We ran DFT-PBE on θ-Ni2Si (P63/mmc) (remark: doubtful: it includes the strain energy of another functional's geometry) and found that its formation energy is -0.44 eV/atom. Experimentally, Ni2Si (anti-PbCl2 type, low-temperature form, Pnma) has a formation enthalpy of -132 kJ/mol (298 K).